Cu2ZnSiS2Se2 (C2) | MACE-MPA-0 (machine-learned potential) | lowest optical phonon at the zone centre (negative if imaginary) 69.67 cm⁻¹
TlAlPAs (Cc) | PBEsol | lowest optical phonon at the zone centre (negative if imaginary) 45.94 cm⁻¹